HSE06 on r2SCAN+rVV10 geometries gives polar orthorhombic (Pca21) HfO2 with Mg on 3.12% of the cation sites and compensating vacancies on 1.56% of the O sites ((111) film at +2% biaxial strain, one quasi-random Hf31MgO63 cell, lowest unconstrained path found for polarization reversal in 32 formula units) (remark: not checked against measurements; the path passes a structure below both polar states) a polarization switching barrier of 33.5 meV per formula unit.